Calculated properties

Formula	Symmetry	System	Method	Remark	Result
InGaZnO4	P2/m	Sn on In's site next to a vacancy of O, with its cations ordered, on the In site with 6 O neighbours at a mean 2.19 Å and the O site with 1 Ga + 3 In neighbours at a mean 2.15 Å, net spin 0 μB at charge +3 and 1 μB at charge +2, in a metastable form at charge +2	DFT (r2SCAN)	one charge is never the lowest (negative U); the pair isn't bound at some charges; from an extrapolated curve; such values missed their lab check	ΔE_rel at q = +2, initial geometry q = +3 0.83 eV
one tungsten atom on an unsupported 1H-WSe2 monolayer with two neighbouring columns of selenium removed	-	-	HSE06+rVV10 on r²SCAN+rVV10 geometries	the same calculation in r2SCAN+rVV10 missed its lab check	adsorption energy at the most stable site, relative to the isolated atom (positive = bound) 6.41 eV; transition-state energy for penetration relative to the free atom -5.34 eV; energy relative to an adatom on the pristine sheet at its deepest site -5.24 eV; transition-state energy for passing through the sheet, relative to an adatom on the pristine sheet -4.17 eV
amorphous mixed oxide of indium, gallium and zinc in the atomic proportions 2:1:2	-	O atom (bonded to 2 In, 1 Ga and 1 Zn; to 3 In and 1 Ga without the defect; 3.30 Å from the defect) at an O vacancy holding one H (charge -1; as H on metal; the missing O was bonded to 1 In, 1 Ga and 2 Zn; nearest metals Ga at 1.5 Å, In at 1.9 Å, Zn at 2.2 Å, In at 3.0 Å and In at 3.6 Å)	DFT (r2SCAN)	such values missed their lab check; a learned potential made the glass; metals trap two of the electrons, and in HSE06 such forms are almost never as stable as charge +1	¹⁷O quadrupole coupling C_Q (eQV_zz/h) 3.80 MHz; quadrupolar asymmetry 0.44
diamond cubic silicon	Fd-3m	Au_Si–F_i pair, charge 0, spin 1, about Cs symmetry, nucleus: Si with 3 Si at 2.33 to 2.34 Å and 1 Au at 2.43 Å, with the most spin, mean of 3 alike	hybrid DFT (HSE06)	the ground state is unsure; the isotropic part lacks core polarization	isotropic hyperfine interaction with the ²⁹Si nucleus -49.0 MHz; ²⁹Si anisotropic hyperfine parameter b (with A∥ = a + 2b) -17.7 MHz
β-silicon nitride	-	P_Si–H_i pair, spin magnetic moments of 0 and 1 μB in charge states +2 and +1, respectively, metastable in charge state +2	DFT (r2SCAN)	a lower electronic state was found; it has rearranged away from the named sites; one charge is never the lowest (negative U); the pair isn't bound at some charges; from an extrapolated curve; such values missed their lab check	ΔE_rel at q = +1, initial geometry q = +2 2.73 eV
4H-silicon carbide	P63mc	point defect Na_Si, 4H, Si(k) site, q = -3, defect concentration 1×10²⁰ cm⁻³, free-carrier scattering neglected	HSE06 (partly with r²SCAN force constants) + T-matrix and Boltzmann transport	the same calculation in r2SCAN missed its lab check on dopants that give free carriers; the defect's scattering is probably a little low; from a small supercell, whose images affect the defect strongly	average phonon-defect scattering rate at 2 THz due to force-constant changes only 0.26 ns⁻¹; average phonon-defect scattering rate at 3 THz due to force-constant changes only 1.5 ns⁻¹; average phonon-defect scattering rate at 4 THz due to force-constant changes only 7.3 ns⁻¹; average phonon-defect scattering rate at 6 THz due to force-constant changes only 310 ns⁻¹; average phonon-defect scattering rate at 8 THz due to force-constant changes only 100 ns⁻¹; average phonon-defect scattering rate at 12 THz due to force-constant changes only 110 ns⁻¹
H-covered GaP(001)-2×2	-	reaction Zn(CH3)2(g) + H* → ZnCH3* + CH4(g) (exchange with a surface group; the molecule's C atom bonds to the surface group's H atom, and the rest of the molecule stays on the surface) at a surface P atom, one H on each dimer, 1.18 nm² cell	rev-vdW-DF2//r²SCAN+rVV10	not checked against measurements	precursor-state adsorption energy before reaction (negative = bound) -0.38 eV; reaction energy with both reactants and products at infinite separation -1.09 eV; E(adsorbed products) − E(separated reactants), before desorption -1.22 eV; E_des (product) 0.13 eV
an isolated pair of neutral Sr and Pd atoms	-	lowest electronic state found, relative to the separate atoms	scalar-relativistic MP2	not checked against measurements	interatomic potential energy U(r) at r = 0.45 Å 3543.9 eV; interatomic potential energy U(r) at r = 0.5 Å 2553.0 eV; interatomic potential energy U(r) at r = 0.6 Å 1441.3 eV; interatomic potential energy U(r) at r = 0.8 Å 526.5 eV; interatomic potential energy U(r) at r = 0.9 Å 316.2 eV; interatomic potential energy U(r) at r = 1 Å 191.6 eV
the gas-phase reaction POCl3 + HF → POFCl2 + HCl	-	-	PBE0-D3(BJ)	-	ΔH_298K for the reaction -42.3 kJ/mol; reaction entropy at 298 K and 1 bar 10 J/(mol K)
polar orthorhombic (space group No. 29, Pca2_1) ZrO2 containing Mo on 6.25% of cation sites and compensating cation-site vacancies on 3.12% of cation sites	-	fully relaxed Zr29Mo2O64 supercell, one special quasi-random structure	r²SCAN+rVV10	-	average Bader charge of Mo 2.85 e; average Bader charge of Zr 2.69 e; average Bader charge of O -1.31 e
gas-phase reaction Fe(dmap)2 + H2O → Fe(OH)(dmap) + Hdmap	-	dmap: 1-dimethylamino-2-propoxo	PBE0-D3(BJ)	a ground state's spin is unsure	imaginary frequency of the transition state (absolute value) 777 1/cm; d(O-H) of the breaking bond in the transition state 1.208 Å; d(Fe-O) of the breaking bond in the transition state 2.128 Å; O···H separation in the TS structure for the nascent bond 1.213 Å; Fe···O separation in the TS structure for the nascent bond 2.113 Å
an adatom of F on free-standing monolayer GaS	-	-	r²SCAN+rVV10	the same atoms are lower as another defect; not checked against measurements	formation energy of the neutral defect relative to gas-phase F2 -1.55 eV
an O vacancy near the interface of amorphous Al2O3 on amorphous InGaZn4O7	-	2.2 Å into the amorphous InGaZn4O7 from interface 1, total charge +2, reaction: H in the O vacancy + H on a nearby anion → the vacancy + H2	hybrid DFT (HSE06)	one path at one site in one model; the reactants have a lower arrangement; not checked against measurements	ETS − EIS 1.40 eV; reaction energy ΔEr (EFS − EIS) 1.09 eV
Si substituting for Co at the Σ9 (221)[1-10] symmetric tilt grain boundary in fluorite CoSi2	-	1 antisite/1.27 nm²	DFT (r2SCAN)	not checked against measurements	Rice-Wang strengthening energy per antisite atom (positive = strengthening, negative = embrittling), antisite atom at its most stable site on either fracture surface -1.21 eV; areal change in work of separation, antisite atom at its most stable site on either fracture surface -0.15 J/m^2; free-surface segregation energy of an antisite atom from a substitutional site in bulk CoSi2 to its most stable site on either fracture surface (negative if bound) -1.43 eV
the reaction CH3CHCH2* → CH2CHCH2* + H* on Cu(111)	-	-	harmonic transition-state theory on rev-vdW-DF2	this method missed its lab check on barriers	log10 of the forward rate coefficient in s⁻¹ at 200 °C 3.1; log10 of the forward rate coefficient in s⁻¹ at 300 °C 4.7; log10 of the forward rate coefficient in s⁻¹ at 400 °C 5.8; 300 °C reverse rate constant per site at unit coverages, log10(k/s⁻¹) 7.2; log10 of the reactive sticking coefficient at 300 °C -8.1
OH-terminated amorphous HfO2 (6.7 OH nm⁻²)	-	reaction C3H9OSi* + H2O → C3H10OSi + OH* at a full inhibitor layer of hexamethyldisilazane (bound by SiMe3(NHSiMe3) + H* → SiC3H9* + SiC3H11N; 2.5 per nm²), 1.19 nm² supercell, gas pressure 10 Pa	transition-state theory on optB88-vdW//r²SCAN+rVV10	r2SCAN+rVV10 missed its lab check on layers' densities and losses; one patch of a glass that a learned potential made	Arrhenius activation energy referenced to the adsorbed state at 250 °C 0.96 eV; log10(k/s⁻¹) from the adsorbed state at 250 °C 3.2; log10(k_−1/s⁻¹) for the reverse step at 250 °C 9.5; Ea for desorption of the gaseous product (Arrhenius, 250 °C) 0.64 eV; 250 °C desorption rate constant of the gaseous product, as log10(k/s⁻¹) 11.1; base-10 logarithm of the reactive sticking coefficient, 250 °C -5.2